Simulation summary

With r²SCAN+D3(BJ)-ATM, we obtain for RbCuSe (space group I4/mmm) a CBM effective mass of 0.52 m₀.

Calculations on TiZrGe (space group P4/nmm) with PET-OMat-S (machine-learned potential) yield a lowest zone-centre optic mode frequency (negative when imaginary) of 99.76 cm⁻¹.